First-principles data

NbB<sub>2</sub> (space group P6/mmm), O hopping between interstitial positions, at the highest saddle for diffusion within the (001) plane, O next to 1 B by r2SCAN (remark: the real crystal is probably full of vacancies, unlike this ideal one) => minimum O-B distance 1.41 angstrom, distance between the O atom and the closest B site of the perfect lattice 1.07 angstrom, jump length of O 1.05 angstrom